orthorhombic TaZrSi (space group Fmmm); HSE06 (remark: doubtful: it includes the strain energy of another functional's geometry); energy per atom referenced to the P4/nmm structure 49.89 meV/atom
trigonal AgPt (space group P-3m1), using the AuAg cell parameters; r2SCAN; DOS within ~0.2 eV of EF 0.743 states/eV per atom; average Fermi velocity 4.916 10⁵ m/s; unscreened plasma energy averaged over polarisation directions 6.126 eV; intraband plasma frequency ωp (E ∥ ab) 6.671 eV; c-axis Drude plasma frequency 4.858 eV; ρ0λ averaged over transport directions 9.040 10⁻¹⁶ Ω m²